Calculations on Ag12TcAs3Se16 [Cm] with r²SCAN+rVV10 (remark: the magnetic order is undecided) yield a largest local moment of 1.11 Bohr magnetons, a saturation magnetisation μ_0M_s of 0.03 T and a FM stabilisation energy against the most favourable competing order of -5 meV per magnetic atom.

With r²SCAN+rVV10, we obtain for the BaHgSe2 (130) surface [Cmc21] a specific surface energy of 0.44 J/m^2.

Calculations on Ca4Al2Sb2Se3 [R-3m] with r²SCANh yield an E_form of -1.54 eV/atom.

Calculations on CaCoSi2 [Pbcm] with r2SCAN meta-GGA yield a shear modulus μ of 67 GPa and a Young modulus of 166 GPa.